Mg<sub>3</sub>In<sub>2</sub>N<sub>4</sub> [C2]; r²SCAN; net magnetic moment μ 0.00 μ_B/atom
Li<sub>4</sub>MoO<sub>5</sub> [Cc]; r²SCAN; net magnetic moment μ 0.00 μ_B/atom
LiLaGeS4 [P21]; r²SCAN; net magnetic moment μ 0.00 μ_B/atom
potassium azide [P2/m]; r²SCAN; net magnetic moment μ 0.00 μ_B/atom
fluorite-type bismuth dioxide; r²SCAN; net magnetic moment μ 0.00 μ_B/atom
Y<sub>3</sub>Pt [Pnma]; r²SCAN; net magnetic moment μ 0.14 μ_B/atom
Zn<sub>2</sub>TiON<sub>2</sub> [Cmc2<sub>1</sub>]; r²SCAN; net magnetic moment μ 0.00 μ_B/atom
SrLaPtAs [R3m]; r2SCAN+rVV10; net magnetic moment μ 0.00 μ_B/atom